First-principles data

1. 2H-AlN, germanium-for-aluminum substitution neighboring a sulfur-for-nitrogen substitution (GeAl–SN), charge -1, spin 1/2, about Cs symmetry, nucleus: Al with 4 N at 1.89 to 1.92 Å and 1 Ge at 2.58 Å, 2.58 Å from the atom with the most spin, mean of 2 alike: DD-PBE0 on HSE06 geometries quadrupole coupling eQVzz/h of ²⁷Al 1.73 MHz, net spin on the atom (in its Voronoi cell) 0.062 electrons
2. α-Al2O3, fluorine-for-oxygen substitution neighboring an yttrium-for-aluminum substitution (FO–YAl), charge 0, spin 1/2, about C1 symmetry, nucleus: Al with 6 O at 1.85 to 1.98 Å, 5.41 Å from the atom with the most spin: DD-PBE0 on HSE06 geometries (remark: this charge is never the stable one) quadrupole coupling eQVzz/h of ²⁷Al 2.39 MHz, net spin on the atom (in its Voronoi cell) 0.005 electrons